{"formula": "gas-phase reaction HfI4 + cyclo[OSiH2OSiH2OSiH2OSiH2] → Hf(OSiH2OSiH2OSiH2OSiH2I)I3", "case": "second reactant: a molecular model of a siloxane ring of four Si; surface modeled: silica", "xc": "ωB97X-D3(BJ)", "remark": "the new group bends back onto the metal, which a surface may not allow", "Hirshfeld atomic charge q(Hf) in the product [e]": 0.53}